- H:Si(100)-2×1 with both atoms of every dimer singly terminated, reaction Si-H* + Y(MeCp)3 → Si-Y(MeCp)2* + MeCpH (ligand exchange on a hydrogen-ended surface), 1.18 nm² supercell: r2SCAN+rVV10 length of the newly formed Y–Si bond in the product 3.02 angstrom